Q: What does r²SCAN give for a neutral vacancy on the manganese sublattice in a sheet of Mn₂GeI₆ (calculated in a cell of 36 atoms) (remark: not the ground state)?
A: The net spin moment of the cell is 33 μB and the largest spin moment on one atom is 4.622 μB.

Q: What does r²SCAN+rVV10 give for cadmium on the manganese site in orthorhombic lanthanum manganite (on 1 of 8 sublattice sites)?
A: The net spin moment of the cell is 27 μB and the largest spin moment on one atom is 3.802 μB.

Q: What does r²SCAN give for chlorine on the oxygen site (next to 3 Lu) in Y₂LuScO₆ [P6̄m2, No. 187] (on 1 of 18 sublattice sites) (remark: doubtful)?
A: The net spin moment of the cell is 0.497 μB and the largest spin moment on one atom is 0.028 μB.

Task: estimate the r²SCAN+D4 result for chlorine on the nitrogen site in cubic gallium nitride (on 1 of 16 sublattice sites) (remark: doubtful).
Answer: net spin moment of the cell 0.000 μB